crystal & system & method & remark & initial-state Zn 1s core-level binding energy shift relative to the Zn average in the defect-free film [eV] & initial-state zinc 1s core-electron binding energy minus that of the same atom without the defect [eV] \\
\hline
amorphous GaZnO_x (Ga/Zn = 1/2) & Zn atom (bonded to 4 O; 3.91 Å from the defect) (the higher in shift of 2 such) at an O vacancy (charge +2; the missing O was bonded to 1 Ga and 3 Zn; nearest metals Ga at 2.1 Å, Zn at 2.3 Å, Zn at 2.4 Å, Zn at 2.5 Å and Zn at 3.2 Å) & r²SCAN & not checked against measurements; a learned potential made the glass; without the cell's charged background, about 0.2 eV higher per unit of positive charge; with the core hole its sign may differ & 0.36 & 0.26 \\
amorphous InZnO_x (In/Zn = 1/3) & Zn atom (bonded to 3 O; to 5 O without the defect; 1.85 Å from the defect) at an O vacancy holding one H (charge -1; as H on metal; the missing O was bonded to 1 In and 3 Zn; nearest metals In at 1.7 Å, Zn at 1.9 Å, Zn at 2.0 Å, Zn at 2.2 Å and Zn at 3.1 Å) & r²SCAN & not checked against measurements; a learned potential made the glass; it may ionize in a larger cell; metals trap two of the electrons, and in HSE06 such forms are almost never as stable as charge +1; without the cell's charged background, about 0.2 eV higher per unit of positive charge; with the core hole its sign may differ & 0.55 & 0.55 \\
amorphous InZnO_x (In/Zn = 1/2) & Zn atom (bonded to 4 O; 2.50 Å from the defect) at interstitial H (charge -1; as a hydroxyl; nearest metals Zn at 2.5 Å, Zn at 2.6 Å, Zn at 2.7 Å, Zn at 2.8 Å and Zn at 2.9 Å) & r²SCAN & not checked against measurements; a learned potential made the glass; it may ionize in a larger cell; metals trap two of the electrons, and in HSE06 such forms are almost never as stable as charge +1; includes a lasting rearrangement of the glass; without the cell's charged background, about 0.2 eV higher per unit of positive charge; with the core hole its sign may differ & 0.65 & 0.11 \\
amorphous In-Ga-Zn oxide (In:Ga:Zn = 1:1:4) & Zn atom (bonded to 4 O; to 5 O without the defect; 2.68 Å from the defect) at interstitial H (charge -1; as H on metal; nearest metals Zn at 1.6 Å, Zn at 1.8 Å, Zn at 2.7 Å, Zn at 3.0 Å and Ga at 3.1 Å) & r²SCAN & not checked against measurements; a learned potential made the glass; usually not the lowest form at this charge; without the cell's charged background, about 0.2 eV higher per unit of positive charge; with the core hole its sign may differ & 0.26 & 0.14 \\